Computed values

RPBE//rev-vdW-DF2 gives *CH2C(O)CHCCHC + *O → *CHC(O)CHCCHC + *OH on Ru(0001) an ETS − EIS, with the reactants adsorbed separately as the initial state of 2.00 eV.

optB88-vdW//rev-vdW-DF2 predicts that *CH3NC + *O → *CH2NC + *OH on Mo(111) (remark: the same calculation in rev-vdW-DF2 missed its lab check) has an ETS − EIS, with the reactants adsorbed separately as the initial state of 1.37 eV.